Ti2Mo2CN [Imm2], +1.6% biaxial strain in the (100) plane by DFT (PBEsol) -> lattice constant a 4.143 angstrom, b-axis length 4.268 angstrom, cell parameter along the c axis 8.501 angstrom, ρ 6.929 g/cm^3, nearest-neighbor distance averaged over all atoms 2.044 angstrom, minimum first-shell distance around N 2.001 angstrom
rutile hafnium(IV) oxide by r2SCAN+D3(BJ)-ATM -> K0 230 GPa [lab value: HfO2 (PbCl2 type, Pnma): bulk modulus = 340 GPa]
iron vanadium silicide (FeVSi2) [P21] by MACE-MPA-0 (machine-learned potential) (remark: without LO-TO splitting) -> highest Γ-point phonon frequency 436 cm^-1
scandium tantalum niobium nitride (Sc2TaNbN4) [P3m1], at 2.5 GPa by DFT (PBE) -> average volume per atom 10.9 Å³/atom